Simulation summary

Task: estimate the HSE06 result for BaCs4I6 in C2/m, monoclinic.
Answer: calculated bandgap 5.07 eV

Q: What does r²SCAN+rVV10 give for YBiTa2O8 in P2?
A: The formation energy per atom is -3.03 eV atom⁻¹.